Computed values

## triclinic Cd7Mg16Sb2Te23 [P1, No. 1]
HSEsol results
calculated least direct gap: 2.10 eV
calculated band gap with spin-orbit coupling: 1.77 eV
energy above competing phases: 36 meV/atom

## tetragonal Co20B7 [I4, No. 79]
r2SCAN meta-GGA results
net magnetic moment: 1.1 μB per atom